Calculated properties

Within r²SCAN, a neutral Pt vacancy (next to 2 Mn, 8 Pt and 2 Y) in YMnPt6 [P4/mmm] (32-atom cell, from the pure elements) (remark: doubtful: it includes the strain energy of another functional's geometry) is found to have a formation energy E_f of 1.44 eV.
Cd2Rb2SSe2 [C2/m] was studied in HISS, where its calculated direct gap Eg,dir equals 2.639 eV.
Ta3Nb5W6 [Amm2] was studied in BEEF-vdW, where its mean density of states in a window of roughly ±0.4 eV centred on EF equals 0.841 states/eV per atom.
Within PBEsol, a substitutional Na impurity at the Ba site in SrSi2-type barium silicide (1 of 8 replaced) is found to have a lattice parameter a of 6.628 Å, an average bond length at the dopant site (8 nearest neighbors) of 3.313 Å and a volume change per atom of -1.586 %.
The (100) surface plane of Ti2ZrScP2 [I4mm] (d_slab = 5.5 Å) was studied in N12 (remark: doubtful: it includes the strain energy of another functional's geometry), where its surface energy equals 2.13 J m⁻².
Within LDA, a neutral Ge monovacancy (site 2 of 6) in ordered Ge0.75Si0.25 [P-1] (32-atom supercell, Si-rich conditions) (remark: doubtful: it includes the strain energy of another functional's geometry) is found to have a formation energy E_f of 2.40 eV.
Within r²SCAN, a substitutional Al impurity at the Cd site in CdBeSi2As4 [I-4] (1 of 4 replaced) is found to have a substitutional energy of 0.27 eV.
The (001) surface of MgAl2GeO6 [C2/c] (10.0 Å film) was studied in PBEsol, where its ionization potential (IP) equals 7.08 eV.
GaNi9V2 [P4/mmm] was studied in PBEsol, where its mean density of states in a window of roughly ±0.4 eV centred on EF equals 1.035 states/eV per atom and its DOS spin polarization near EF equals 7.25 %.
Within LDA, CuTiHf [P4/mmm] is found to have a mean density of states in a window of roughly ±0.2 eV centred on EF of 0.591 states/eV per atom.
Neutral Cu on the Al site (next to 3 Cu) in Al3CuY3 [P-1] (supercell size: 28 atoms, reference: pure elements) was studied in r²SCAN, where its formation energy E_f equals 0.87 eV.
Within HSE12, a substitutional Bi impurity at the Sb site in Pd2SbTe3 [P-3] (1 of 6 replaced) is found to have a mean density of states in a window of roughly ±0.4 eV centred on EF of 0.346 states/eV per atom.